DFT results

Within ωB97X-D3(BJ), the entrance-channel complex of the gas-phase W(NH2)2Cl4 + NH3 → W(NH2)3Cl3 + HCl protolysis (multiplicity: singlet) is found to have a r(W–Cl) of the scissile bond of 2.46 Å, a Mayer bond order of the reaction's scissile W–Cl bond of 0.80, a r(H–N) of the scissile bond of 1.02 Å, a Mayer bond order of the reaction's scissile H–N bond of 0.94, a d(W–N) for the bond formed by the reaction of 2.29 Å and a Mayer bond index of the W-N bond that the reaction creates of 0.55.